DFT results

rubidium scandium chloride (Rb3ScCl6) [R-3]
functional: DFT (LDA)
calculated band gap: 4.0 eV

PdSbAs [Pmn2_1]
functional: DFT-HSE06
density of states within about 0.2 eV of the Fermi level: 0.318 states/eV per atom
shear modulus (Hill average): 40.96 GPa
Young's modulus (Hill average): 109.2 GPa
Poisson's ratio (Hill average): 0.333
longitudinal speed of sound in a polycrystal: 4.517 km/s
transverse speed of sound in a polycrystal: 2.262 km/s

calcium magnesium selenide (CaMg5Se6) [C2/m], (100) biaxial strain, ε = -1%
functional: DFT-PBEsol
volume: 21 Å³/atom

K2GeClBr3 [Immm]
functional: DFT-PBEsol
electron effective mass: 0.15 m_e

Zr4AuAlN2 [P-6m2]
functional: MACE-MPA-0 (machine-learned potential)
lowest optical phonon at the zone centre (negative if imaginary): 58.28 cm⁻¹

BaCu2GeSe4 [I222], (001) biaxial strain, ε = +0.75%
functional: r2SCAN+rVV10
volume: 26 Å³/atom

HfVSe2Te2 [P-3m1]
functional: r2SCAN+rVV10
calculated band gap: 0.0 eV

barium scandium oxide (Ba2ScO4) [I4/mmm]
functional: DFT-r2SCAN
density: 5.510 g/cm³
mean distance to the nearest neighbour: 2.254 Å
lattice constant a: 4.162 Å
lattice constant c: 13.35 Å
mean distance from the Sc site to its 6 nearest neighbours: 2.097 Å